Computed values

Crystal; System; Functional; Remark; Energy of adsorption, negative when adsorption is favorable [eV]
Ta(NMe2)5 adsorbed on chlorinated rutile TiO2(110), with 2.6 terminal Cl and 2.6 bridging Cl per nm²; coverage 0.87 per nm², intact; HSE06-D3//r2SCAN+rVV10; "not checked against measurements; its spin isn't that in which it was relaxed; the program warned about an electronic state; the gap nearly closes, so it's sensitive to the cell and method; depends on the slab's thickness"; -1.22